With r²SCAN+rVV10, we obtain for rhombohedral K4PtTe2 (space group R-3m, #166) a net magnetic moment μ of 0.0 μB per atom.